DFT results

AlGa2PAs2 in Cm, #8
functional: LDA
effective mass of electrons: 0.09 mₑ